Simulation summary

When L12 Rh3Ti is calculated with DFT-r2SCAN (remark: not checked against measurements), the share of the Fermi surface area (open sheets) is 36 %, the share of the Fermi surface area (closed hole pockets) is 45 % and the share of the Fermi surface area (closed electron pockets) is 19 %.
We ran DFT-r2SCAN on IrNb (Pmma) (remark: not checked against measurements; the lattice has imaginary phonons at 295 K in one or more functionals) and found that its share of the Fermi surface area (open sheets) is 82 %, its share of the Fermi surface area (closed electron pockets) is 6 % and its share of the Fermi surface area (closed hole pockets) is 10 %.
We ran DFT-r2SCAN on B20 AlPt (P213) (remark: not checked against measurements) and found that its share of the Fermi surface area (closed electron pockets) is 39 % and its share of the Fermi surface area (closed hole pockets) is 60 %.
We ran DFT-r2SCAN on Ru2MgSc3 (P4/mmm) (remark: not checked against measurements) and found that its share of the Fermi surface area (open sheets) is 88 % and its share of the Fermi surface area (closed hole pockets) is 12 %.